crystal & space group & functional & remark & result \\
\hline
Ta$_2$CSe$_2$ & R$\bar{3}$m, #166 & r2SCAN+rVV10 & - & bulk modulus K 70 GPa \\
Sc$_2$FeAu & P4/mmm, #123 & r2SCAN & - & bulk resistivity times mean free path along the axis where the product is largest 14.3 ×10⁻¹⁶ Ω m²; spin polarisation of the current 41 % \\
Zr$_2$CuZn$_6$ & P$\bar{3}$m1, #164 & r2SCAN & - & L* 76; colour parameter a* 3; CIELAB b* 4; CIELAB chroma C* 6 \\
Sc$_3$Te$_2$Se & C2/m, #12 & r2SCAN & - & Sc 3d orbital occupancy per atom 2.0; occupied Sc 3d band centre relative to E$_F$ -2.75 eV; Te 5s orbital occupancy per atom 1.7; occupied Te 5s band centre relative to E$_F$ -12.66 eV; Te 5p orbital occupancy per atom 4.7; occupied Te 5p band centre relative to E$_F$ -4.26 eV \\
Mg4Rh7As6 & Im-3m & r2SCAN & - & avg. Bader vol. (Mg) 5.7 Å^3; avg. Bader vol. (Rh) 18.2 Å^3; avg. Bader vol. (As) 19.0 Å^3 \\
Bi6ScNb3O18 & P1 & r2SCAN & - & Bi 6s orbital occupancy per atom 1.8; centre of gravity of the occupied Bi 6s states with respect to the top of the valence band -7.89 eV; Bi 6p orbital occupancy per atom 1.3; centre of gravity of the occupied Bi 6p states with respect to the top of the valence band -3.37 eV; Sc 3d orbital occupancy per atom 1.2; centre of gravity of the occupied Sc 3d states with respect to the top of the valence band -2.64 eV \\
ordered Y$_3$In$_{0.25}$Ga$_{1.75}$ & I4/mcm, #140 & r2SCAN & - & average volume per atom 25.6 Å3/atom \\
Sr$_2$IrAuC & P4/mmm, #123 & HSE06 & - & calculated energy band gap 0.00 eV \\
ordered Rb$_2$AgSb$_{0.5}$As$_{0.5}$ & Amm2, #38 & r2SCAN+rVV10 & - & E(VB) − E(VB−1) 0.14 eV \\
Mg2TiRh4Sn & P4/mmm & r2SCAN & - & Sn 5p orbital occupancy per atom 3.0; occupied Sn 5p band centre relative to E$_F$ -4.37 eV \\
Mn$_2$Pd$_6$Cu & P4$_2$/mnm, #136 & r2SCAN & - & largest spin magnetic moment in an atom-centered sphere 4.14 μ_B; mean spin-splitting energy over the uppermost 1 eV of the occupied bands 0.030 eV; average spin splitting in the lowest 1 eV of unoccupied states 0.065 eV; maximum current spin polarization 10 %; energy change from the most favourable altermagnetic order to the most favourable competing order 3.4 meV per magnetic atom \\
YPdAg$_2$ & I4/mmm, #139 & r2SCAN & metallic, and in good metals electrons carry most of the heat & B/G 3.58; longitudinal elastic wave velocity (v$_l$) 3.92 km/s; shear sound velocity 1.77 km/s; Debye sound velocity v$_D$ 1.99 km/s; Debye temp. 223 K; minimum lattice thermal conductivity κ$_{min}$ 0.59 W/mK \\
BiSnSe3 & P21/m & r2SCAN+rVV10 & - & σ$_{abs}$/V for a small spherical nanoparticle in water at λ = 400–700 nm 6.9 μm²/μm³; σ$_{abs}$/V for a small spherical nanoparticle in water at λ = 700–1350 nm 2.9 μm²/μm³ \\
La2NSe & R-3m & r2SCAN & - & fraction of daylight transmitted by a 10-nm-thick film 85 %; bandwidth of hyperbolic dispersion 0.00 eV; ⟨ε$_2$^inter⟩ (800–2500 nm) 8.9 \\
Tl3Cr2PuSe6 & C2/m & r2SCAN+rVV10 & - & density of states at the Fermi level 0.079 per eV per atom \\
Sc3AgN & P4/mbm & r2SCAN & - & average partial charge on scandium by Bader partitioning 1.53 e; average partial charge on silver by Bader partitioning -2.54 e; average partial charge on nitrogen by Bader partitioning -2.05 e \\